zincblende InSb (F$\bar{4}$3m), +1.6% biaxial strain in the (110) plane, other dimensions held by LDA → E(ε) − E(0) 5.452 meV per atom, mean in-plane stress σ$_{∥}$ (positive = tensile) 1.641 GPa
In5BP4Sb2 (Cm) by HSE06 → mean density of states in a window of roughly ±0.4 eV centred on E$_{F}$ 0.060 states/eV per atom